{"compound": "Ca4Bi2PN", "space_group": "Amm2", "system": "on the lattice of Sr4Bi2PN", "method": "PBEsol", "density of states N(E) averaged over approximately EF ± 0.2 eV [states/eV per atom]": 0.195}
{"compound": "antiperovskite Cr3GaN", "system": "+3% uniaxial strain along [111], other dimensions held", "method": "TPSS", "density of states N(E) averaged over approximately EF ± 0.2 eV [states/eV per atom]": 1.051}